Formula  Symmetry  Method  Remark  Result
SrGd$_2$O$_4$  Fd$\bar{3}$m  r2SCAN  -  highest phonon frequency 544 cm-1; mean phonon frequency 268 cm-1; Debye temperature of the mean phonon frequency 515 K; widest phonon gap 62 cm-1; zero point energy 49.9 meV/atom; isochoric specific heat at 298 K 0.319 J/(g K)
Cr$_3$Te$_4$  C2/m  r²SCAN+rVV10  -  highest phonon frequency 233 cm-1; mean phonon frequency 138 cm-1; Debye temperature of the mean phonon frequency 264 K; widest phonon gap 33 cm-1; zero point energy 25.6 meV/atom; isochoric specific heat at 298 K 0.251 J/(g K)
TaBe3  R-3m  r2SCAN  -  highest phonon frequency 735 cm-1; mean phonon frequency 424 cm-1; Debye temperature of the mean phonon frequency 814 K; widest phonon gap 116 cm-1; zero point energy 78.9 meV/atom; isochoric specific heat at 298 K 0.335 J/(g K)
AgCd2InSe4  I-42m  r²SCAN+rVV10  -  highest phonon frequency 224 cm-1; highest longitudinal phonon frequency at gamma 224 cm-1; mean phonon frequency 124 cm-1; Debye temperature of the mean phonon frequency 237 K; widest phonon gap 23 cm-1; zero point energy 23.0 meV/atom
BaIn$_2$Te$_2$Se$_2$  Cccm  r²SCAN+rVV10  -  highest phonon frequency 225 cm-1; mean phonon frequency 110 cm-1; Debye temperature of the mean phonon frequency 211 K; widest phonon gap 15 cm-1; zero point energy 20.4 meV/atom; isochoric specific heat at 298 K 0.217 J/(g K)
NiPS  P2$_1$3  r2SCAN  -  highest phonon frequency 444 cm-1; mean phonon frequency 263 cm-1; Debye temperature of the mean phonon frequency 505 K; widest phonon gap 61 cm-1; zero point energy 49.0 meV/atom; isochoric specific heat at 298 K 0.533 J/(g K)
Ca$_2$Mg(CO$_3$)$_3$  P31c  r2SCAN  -  highest phonon frequency 1581 cm-1; highest longitudinal phonon frequency at gamma 1581 cm-1; mean phonon frequency 561 cm-1; Debye temperature of the mean phonon frequency 1076 K; widest phonon gap 314 cm-1; zero point energy 104.3 meV/atom
CoZr$_2$S$_4$  Cm  r2SCAN  may be too low, without LO-TO splitting  highest phonon frequency 423 cm-1
AgInSnS$_4$  Imma  r2SCAN  -  highest phonon frequency 352 cm-1; mean phonon frequency 188 cm-1; Debye temperature of the mean phonon frequency 360 K; widest phonon gap 0 cm-1; zero point energy 34.9 meV/atom; isochoric specific heat at 298 K 0.342 J/(g K)
BiCuOS  P4/nmm  r2SCAN  -  highest phonon frequency 518 cm-1; highest longitudinal phonon frequency at gamma 517 cm-1; mean phonon frequency 189 cm-1; Debye temperature of the mean phonon frequency 362 K; widest phonon gap 0 cm-1; zero point energy 35.1 meV/atom
Ag$_3$SbS$_4$  I$\bar{4}$2m  r2SCAN  -  highest phonon frequency 360 cm-1; highest longitudinal phonon frequency at gamma 355 cm-1; mean phonon frequency 158 cm-1; Debye temperature of the mean phonon frequency 303 K; widest phonon gap 65 cm-1; zero point energy 29.4 meV/atom
PbAc$_3$Ga$_5$O$_{14}$  P321  r2SCAN  -  highest phonon frequency 747 cm-1; mean phonon frequency 329 cm-1; Debye temperature of the mean phonon frequency 631 K; widest phonon gap 28 cm-1; zero point energy 61.2 meV/atom; isochoric specific heat at 298 K 0.308 J/(g K)